## SnW₂Te₂S₂Se₂, two-dimensional (2D) nanosheet
r²SCAN+rVV10 results
remark: doubtful: it includes the strain energy of another functional's geometry
energy of mixing from W2SnS4Se2 and W2SnTe4Se2 as such sheets: -13.36 meV/atom